Calculated properties

MgHf2Ni4Al (P-3m1), +1% biaxial strain in the (10-10) plane, other dimensions held by r²SCAN -> average nearest-neighbor distance ⟨d_NN⟩ 2.525 Å, minimum first-shell distance around Ni 2.472 Å, d_max from Ni to its first coordination shell 2.821 Å
HfZr2Se6 (P-31c), +2% biaxial strain in the (0001) plane, other dimensions held by r²SCAN+D3(BJ) -> average nearest-neighbor distance ⟨d_NN⟩ 2.685 Å, minimum first-shell distance around Zr 2.707 Å, d_max from Zr to its first coordination shell 2.707 Å
Ge3SeTe2 (Pmmn), +2% biaxial strain in the (100) plane, other dimensions held by HSE06 -> average nearest-neighbor distance ⟨d_NN⟩ 2.692 Å, minimum first-shell distance around Ge 2.487 Å, d_max from Ge to its first coordination shell 3.346 Å
KLa2MnO5 (Immm), spins up-up-down by PBEsol -> average nearest-neighbor distance ⟨d_NN⟩ 2.229 Å
chalcopyrite CuAlS2, +6.75% shear strain between [100] and [001] by HSE06 -> average nearest-neighbor distance ⟨d_NN⟩ 2.269 Å, minimum first-shell distance around S 2.244 Å, d_max from S to its first coordination shell 2.337 Å
Al2SSe2 (Cc), on the lattice of Ga2SSe2 by PBEsol -> average nearest-neighbor distance ⟨d_NN⟩ 2.286 Å, mean distance between the aluminum site and the 4 closest atoms 2.375 Å
Ruddlesden-Popper Sr2TiO4 (I4/mmm), +4.5% uniaxial strain along [110], other dimensions held by PBEsol -> average nearest-neighbor distance ⟨d_NN⟩ 2.122 Å, minimum first-shell distance around Sr 2.485 Å, d_max from Sr to its first coordination shell 2.869 Å
Na3AuTe2 (I4132), on the lattice of Ag3AuTe2 by r²SCAN -> average nearest-neighbor distance ⟨d_NN⟩ 2.766 Å, mean distance between the sodium site and the 10 closest atoms 3.085 Å